bare α-quartz SiO2(0001), closed by siloxane bridges, reaction WF6 → WF5* + F* (dissociative adsorption), 1.44 nm² cell / r2SCAN+rVV10 / saddle-point distance R(W···O) of the bond formed in the reaction: 1.95 Å / saddle-point distance R(F···Si) of the bond formed in the reaction: 1.62 Å / TS bond length of the scissile W-F bond: 2.71 Å / TS bond length of the scissile O-Si bond: 2.33 Å